First-principles data

We ran transition-state theory on optB88-vdW//r2SCAN+rVV10 (no better than guessing on published processes) on the initial uptake of MoO2Cl2 after the inhibitor acetylacetone (enol) (100 Pa; a full layer wherever it stays) on pair of bare Mo(110) and, as its reference, amorphous HfO2 with 6.7 OH/nm² (precursor partial pressure 10 Pa) (remark: r2SCAN+rVV10 missed its lab check on sticking probabilities; first steps on ideal surfaces, not a film's selectivity; one patch of a glass that a learned potential made; this approach missed its lab check on selectivity; uptake on HfO2 is rough; uptake on Mo(110) is rough) and found that its log10 of the uptake selectivity for Mo(110) over HfO2 (ratio of rates) at 250 °C is 1.6.